Simulation summary

With ωB97M-V//ωB97X-D3(BJ), we obtain for gaseous MgCp(SiH3) (name: (cyclopentadienyl)(silyl)magnesium) a Si 3p component of the MO emptied upon vertical ionization of 62 %, a Mg 3s component of the MO emptied upon vertical ionization of 16 %, a H 1s component of the MO emptied upon vertical ionization of 9 %, a Si 3s component of the MO emptied upon vertical ionization of 5 %, a proportion of the orbital vacated on vertical ionisation lying outside the occupied shells of the free atoms of 6 % and a root-mean-square orbital radius r_rms of the electron removed by vertical ionization of 1.7 Å.